{"formula": "substrate-free HfO2 film 6 cation layers thick, cut parallel to the (001) plane of the monoclinic P21/c crystal", "case": "H2O uptake: 1 per 26 Å² per face", "xc": "r2SCAN+rVV10", "remark": "not checked against measurements", "mean bond length of O bound to 2 cations (at the surface) [Å]": 1.99, "mean Bader charge of O bound to 2 cations (at the surface) [e]": -1.25, "mean bond length of O bound to 3 cations (at the surface) [Å]": 2.11, "mean Bader charge of O bound to 3 cations (at the surface) [e]": -1.32, "mean bond length of OH bound to 2 cations (at the surface) [Å]": 2.16, "mean Bader charge of OH bound to 2 cations (at the surface) [e]": -0.68}
{"formula": "vacuum-separated Hf0.5Zr0.5O2 (101) slab containing 5 cation planes and constructed from the tetragonal structure (space group P42/nmc)", "case": "Miller indices referred to a 3.6 × 3.6 × 5.2 Å cell, alternating Hf and Zr planes, under +3% biaxial strain, clean surfaces", "xc": "r2SCAN+rVV10", "remark": "not checked against measurements; it may have no barrier to the lower form; only metastable", "mean bond length of O bound to 2 cations (at the polarization's positive face) [Å]": 2.03, "mean Bader charge of O bound to 2 cations (at the polarization's positive face) [e]": -1.28, "mean bond length of O bound to 3 cations (at the polarization's positive face) [Å]": 2.18, "mean Bader charge of O bound to 3 cations (at the polarization's positive face) [e]": -1.34, "mean bond length of O bound to 4 cations (at the polarization's positive face) [Å]": 2.23, "mean Bader charge of O bound to 4 cations (at the polarization's positive face) [e]": -1.34}
{"formula": "Pbcn ZrO2 (010) slab in vacuum (4 cation layers)", "case": "clean slab, indexed to a 5.0 × 5.6 × 5.2 Å bulk cell", "xc": "r2SCAN+rVV10", "remark": "not checked against measurements; the Pbcn crystal isn't quite a minimum; it may have no barrier to the lower form; only metastable", "mean bond length of O bound to 2 cations (at the surface) [Å]": 2.01, "mean Bader charge of O bound to 2 cations (at the surface) [e]": -1.27, "mean bond length of O bound to 3 cations (at the surface) [Å]": 2.05, "mean Bader charge of O bound to 3 cations (at the surface) [e]": -1.29}
{"formula": "freestanding (101)-oriented rutile TiO2 (P42/mnm) film 3 cation layers thick", "case": "bare surfaces", "xc": "r2SCAN+rVV10", "remark": "not checked against measurements", "mean bond length of O bound to 2 cations (at the surface) [Å]": 1.85, "mean Bader charge of O bound to 2 cations (at the surface) [e]": -1.10, "mean bond length of O bound to 3 cations (at the surface) [Å]": 2.02, "mean Bader charge of O bound to 3 cations (at the surface) [e]": -1.22}
{"formula": "a free-standing (10-10) film of 13 cation layers cut from α (corundum, R-3c) Al2O3", "case": "indexed on a 4.8 × 4.8 × 13.0 Å cell, bare", "xc": "r2SCAN+rVV10", "remark": "not checked against measurements", "mean bond length of O bound to 2 cations (at the surface) [Å]": 1.76, "mean Bader charge of O bound to 2 cations (at the surface) [e]": -1.63, "mean bond length of O bound to 3 cations (at the surface) [Å]": 1.88, "mean Bader charge of O bound to 3 cations (at the surface) [e]": -1.66}